Calculated properties

[DFT (r2SCAN)] trigonal Ga8P4As3Sb (space group P3m1, no. 156), -1% strain applied along the [11-20] axis (remark: doubtful: the k-mesh, or the interpolation on it, may be too coarse): d_min(Sb–first shell) = 2.529 Å, longest Sb–neighbour distance in the first coordination sphere = 2.642 Å